First-principles data

Compound	Symmetry	Case	Method	Remark	Result
omega-Fe	P6/mmm	-	PBEsol+DMFT	-	largest paramagnetic-state d-shell local moment at long times 1.902 Bohr magnetons; instantaneous d-shell moment (maximum over sites) 2.457 Bohr magnetons; quasiparticle mass renormalization 4.675
molybdenum sesquioxide (Mo2O3)	R-3c, #167	-	PBEsol+DMFT	-	largest paramagnetic-state d-shell local moment at long times 0.000 Bohr magnetons; instantaneous d-shell moment (maximum over sites) 1.626 Bohr magnetons; quasiparticle mass renormalization 1.140
K3Co2BiO6	C2/m, #12	-	PBEsol+DMFT	not the ground state	largest paramagnetic-state d-shell local moment at long times 2.890 Bohr magnetons; instantaneous d-shell moment (maximum over sites) 2.913 Bohr magnetons
HfRuCoP2	I-4m2	-	PBEsol+DMFT	-	largest paramagnetic-state d-shell local moment at long times 0.144 Bohr magnetons; instantaneous d-shell moment (maximum over sites) 1.411 Bohr magnetons; quasiparticle mass renormalization 1.181
Hf2NbAlC4	Pmmm	-	PBEsol+DMFT	-	largest paramagnetic-state d-shell local moment at long times 0.034 Bohr magnetons; instantaneous d-shell moment (maximum over sites) 1.629 Bohr magnetons; quasiparticle mass renormalization 1.011
Fe3GaSi2	P6/mmm, #191	-	PBEsol+DMFT	-	largest paramagnetic-state d-shell local moment at long times 1.054 Bohr magnetons; instantaneous d-shell moment (maximum over sites) 1.925 Bohr magnetons; quasiparticle mass renormalization 2.700
Rh3Co	Pm-3m	-	PBEsol+DMFT	-	largest paramagnetic-state d-shell local moment at long times 0.910 Bohr magnetons; instantaneous d-shell moment (maximum over sites) 1.718 Bohr magnetons; quasiparticle mass renormalization 1.647
CrCuTe4	P2/m, #10	+3% biaxial strain in the (100) plane	PBEsol+DMFT	-	largest paramagnetic-state d-shell local moment at long times 3.488 Bohr magnetons; instantaneous d-shell moment (maximum over sites) 3.689 Bohr magnetons